Calculated properties

[rMS-RPBEl] W2AlInS8 in C2/m, C2/m order with 0% unlike pairs (remark: doubtful: it includes the strain energy of another functional's geometry): energy relative to the Cm order = 9.632 meV/atom
[HSE06] Ge4SeS3 in P1, #1 (remark: doubtful: it includes the strain energy of another functional's geometry): energy relative to the Cm order = -0.304 meV/atom
[r2SCAN+D3(BJ)] BiSbS4 in P-1: energy relative to the Cm order = 5.179 meV/atom
[PET-OMat-S+D3(BJ) (machine-learned potential)] ZrTi2Pt2NiGe3 in P1, P1 order with 50% unlike pairs: energy relative to the Cm order = -1.410 meV/atom
[HSE06] Na2BaSrB2O6 in C2/m, #12, C2/m ordering, 60% unlike pairs (remark: doubtful: it includes the strain energy of another functional's geometry): energy relative to the Cm order = -2.507 meV/atom
[HSE06] HfZr3Si8 in Cm, #8, chemically ordered, Imm2 (remark: doubtful: it includes the strain energy of another functional's geometry): energy relative to the Cm order = 0.018 meV/atom
[HSEsol+SOC] MoWCoNi2Si4 in C2, #5, C2 ordering, 0% unlike pairs (remark: doubtful: it includes the strain energy of another functional's geometry): energy relative to the Cm order = -1.626 meV/atom
[r2SCAN+D3(BJ)] AlIn3Se4 in P1, P1 order with 50% unlike pairs: energy relative to the Cm order = -9.823 meV/atom